Calculated properties

substitutional Te at one Se site next to a vacant Se site in the same Se plane of freestanding single-layer 2H-WSe₂
functional: rev-vdW-DF2
most stable charge with Fermi level in mid gap: 0.00 e